Calculated properties

With r2SCAN, we obtain for KHgF3 (space group Pm-3m, #221) a n(K 3p) per atom summed over filled states of 6.0, a normalized first moment of the occupied K 3p projected density of states about the VBM of -12.47 eV, a n(Hg 5d) per atom summed over filled states of 9.9, a normalized first moment of the occupied Hg 5d projected density of states about the VBM of -4.51 eV, a n(F 2p) per atom summed over filled states of 5.7 and a normalized first moment of the occupied F 2p projected density of states about the VBM of -3.14 eV.
With r2SCAN, we obtain for ZrTaAlC (space group P-6m2, #187) a n(C 2p) per atom summed over filled states of 3.2 and a band center ε_2p − EF of occupied C states of -4.25 eV.